Simulation summary

Within PET-OMAD-S (machine-learned potential), germanium at the bismuth position (site 2 of 4) in tetragonal Bi9La2Sr (P4/mmm, tetragonal) (1 in 18) is found to have a substitution energy of 0.15 eV.
Al substituting for Si (next to 10 Mo) in WMo9Ge4Si2 (P1) (1 in 4) was studied in DFT (PBEsol), where its substitution energy equals 0.61 eV.
Within HSE06 hybrid DFT, S substituting for Te in Cu2HgSiSe2Te2 (C2) (1 in 8) is found to have a substitution energy of -0.40 eV.
Tin at the germanium position in tetragonal GeS2 (germanium disulfide) (P4_2/nmc, tetragonal) (1 in 8) was studied in r²SCAN+D3(BJ), where its substitution energy equals -0.02 eV.
Arsenic at the niobium position (7-fold site) in tetragonal Nb5Te4 (I4/m, tetragonal) (1 in 15) was studied in DFT (PBEsol), where its substitution energy equals 1.06 eV.
Within BEEF-vdW, aluminum at the silicon position (6-fold site) in hexagonal Ni6ZrSi4 (P-6m2, hexagonal) (1 in 12) is found to have a substitution energy of 0.27 eV.
Within HSE06 hybrid DFT, lithium at the hafnium position in tetragonal HfCo2Si2 (I4/mmm, tetragonal) (1 in 5) (remark: doubtful: it includes the strain energy of another functional's geometry) is found to have a substitution energy of 2.31 eV.
Lithium at the zinc position in orthorhombic Ag2ZnI4 (silver tetraiodozincate) (Pmn2_1, orthorhombic) (1 in 4) was studied in HSE06 hybrid DFT (remark: doubtful: it includes the strain energy of another functional's geometry), where its substitution energy equals 0.51 eV.
Carbon at the nitrogen position (site 1 of 6) in orthorhombic AlInSc4N6 (Pmm2, orthorhombic) (1 in 24) was studied in DFT-LDA (remark: doubtful: it includes the strain energy of another functional's geometry), where its substitution energy equals 4.54 eV.
Within r2SCAN meta-GGA, sodium at the scandium position in trigonal Sc2C (discandium carbide) (P-3m1, trigonal) (1 in 18) is found to have a substitution energy of 2.37 eV.
Mn substituting for Mg in Mg3Pd2Ag3 (P-62m) (1 in 9) was studied in r2SCAN meta-GGA, where its substitution energy equals 0.51 eV.
Sulfur at the arsenic position (site 3 of 4) in rhombohedral Al5In2P3As4 (R3m, rhombohedral) (1 in 12) was studied in rev-vdW-DF2 (remark: doubtful: it includes the strain energy of another functional's geometry), where its substitution energy equals 0.08 eV.